Experimentally, TeZn (F-43m) has a static permittivity of 10.4 (cubic, 300 K). r²SCAN+D3(BJ)-ATM gives TeZn a static dielectric constant κ of 10.3. r²SCAN gives MgIn2SeS2Te (P1) a static dielectric constant κ of 9.0. LDA+U gives trigonal ClCoO6Sr (No. 149) a static dielectric constant κ of 10.2. In experiments on BaTiO3 (R3m), the static permittivity is 500 (trigonal, 173 to 203 K, approximate, below 1e8 Hz). r²SCAN+D3(BJ)-ATM predicts that rhombohedral BaTiO3 (R3m) has a static dielectric constant κ of 43.5. r²SCAN predicts that triclinic BaCaSSe (No. 1) has a static dielectric constant κ of 12.4. Experiment gives unstrained AlN (wurtzite, P63mc) a static permittivity of 9.14. r²SCAN+D3(BJ) gives AlN ([0001]–[11-20] shear strain: +3.38%) a static dielectric constant κ of 8.1. r²SCAN predicts that Ag6N2O6SeS (R3) has a static dielectric constant κ of 8.7. GGA-PBEsol predicts that rhombohedral Ga4P4SZn (No. 160) (biaxial ε∥ = +1%, (11-20) plane) has a static dielectric constant κ of 12.3.